Calculated properties

With rev-vdW-DF2, we obtain for an adlayer of NH3 on Ru(10-11) (0.93 nm² cell) an average chemisorption or physisorption energy per adsorbate at 1.1 per nm², negative if bound of -1.22 eV, an average chemisorption or physisorption energy per adsorbate at 2.2 per nm², negative if bound of -1.14 eV, an average chemisorption or physisorption energy per adsorbate at 3.2 per nm², negative if bound of -1.06 eV, an average chemisorption or physisorption energy per adsorbate at 4.3 per nm², negative if bound of -0.96 eV, an average chemisorption or physisorption energy per adsorbate at 5.4 per nm², negative if bound of -0.85 eV and an average chemisorption or physisorption energy per adsorbate at 6.5 per nm², negative if bound of -0.76 eV.